orthorhombic LiScVO<sub>4</sub> (space group Imma), temperature: 300, mass of: Li, mass: 60.0 by Boltzmann equation in r2SCAN, with Li's mass set to 60 (remark: without scattering by spins) → lattice thermal conductivity along b at 300 K by the Boltzmann equation in r2SCAN, with one element's mass changed 4.48 W/(m K), lattice thermal conductivity along c at 300 K by the Boltzmann equation in r2SCAN, with one element's mass changed 5.04 W/(m K)
tetragonal Sr<sub>2</sub>CuN<sub>2</sub> (space group I4/mmm), (110) facet by DFT (r2SCAN) → work function 2.9 eV